First-principles data

Crystal; Space group; System; Method; Remark; Work function [eV]
trinickel phosphide; #63; (001) slab, film 16.4 angstroms in thickness; r2SCAN meta-GGA; -; 4.07
MgLaSn; I4/mmm; (100) surface, 6.8 Å film; HSE06 hybrid DFT; -; 3.24
PtAg3 intermetallic; -; thin film exposing the (010) face, parent-cubic {110} orientation, thickness of about 8 Å, with replacement of the outermost silver by gold; BEEF-vdW; -; 5.25
β-niobium subcarbide; #162; (11-20) slab, film 8.1 angstroms in thickness; r2SCAN+SOC; -; 3.27
Mg3Au2In intermetallic; #26; (110) slab, film 7.9 angstroms in thickness; HSE06 hybrid DFT; -; 3.91
PtNi2B (platinum nickel boride); #63; (010) slab, film 8.3 angstroms in thickness; MS0; -; 5.30
Ti5Sb; Cmmm; (010) surface, 19.5 Å film; r2SCAN meta-GGA; -; 4.40
Y2PdAs2; P63mc; (10-10) surface, 11.0 Å film; DFT (PBEsol); -; 3.51
Ag3Sn; I4/mmm; (100) surface, 6.3 Å film; DFT-LDA; -; 4.62
Sc4ZrN5 (scandium zirconium nitride); #71; (010) slab, film 8.9 angstroms in thickness; r2SCAN meta-GGA; doubtful; 2.34
Ta3Al intermetallic; #63; (010) slab, film 9.5 angstroms in thickness; DFT (PBEsol); -; 4.51
Nb6CP2; #12; (110) slab, film 6.3 angstroms in thickness; HSEsol; -; 3.72
Zr2SSeTe2; #6; 2D form, N = 3 layers; rVV10; doubtful; 4.97
Hf6CuTe2 (hafnium copper telluride); -; thin film exposing the (10-10) face, film thickness ~13 Å, plane indexed on the ordered lattice, Sn replacing the outermost Hf atoms; HSE06 hybrid DFT; -; 4.38
ZrIr6Al5 intermetallic; #65; (010) slab, film 12.5 angstroms in thickness; DFT-LDA; -; 5.07
HfZrTi2N4 (hafnium zirconium titanium nitride); #99; (110) slab, film 8.8 angstroms in thickness; DFT-LDA; -; 2.52